Simulation summary

| formula | symmetry | case | theory | remark | result |
|---|---|---|---|---|---|
| CoSi2 | #225 | off-center substitutional O at the Co site | r2SCAN + defect scattering theory | not checked against measurements | residual resistivity in the dilute limit 22.3 μΩ cm per at.% |
| TiSi | #62 | Al_Ti | r2SCAN + defect scattering theory | not checked against measurements; only the initial slope, as a whole at.% may add far less | residual resistivity in the dilute limit (averaged over directions) 49.3 μΩ cm per at.%; residual resistivity in the dilute limit (along a) 53.1 μΩ cm per at.%; residual resistivity in the dilute limit (along b) 48.0 μΩ cm per at.%; residual resistivity in the dilute limit (along c) 46.8 μΩ cm per at.% |
| Al3Lu | #221 | Lu_i, with one Al atom displaced off-site | LAK + defect scattering theory | not checked against measurements; less reliable, as a host atom has left its site; another form may be the real one | residual resistivity in the dilute limit 28.6 μΩ cm per at.% |
| CoSi | P213 | Mg on Co's site | LAK + defect scattering theory | not checked against measurements; only the initial slope, as a whole at.% may add far less; may not be converged with the cell's size | residual resistivity in the dilute limit 957 μΩ cm per at.% |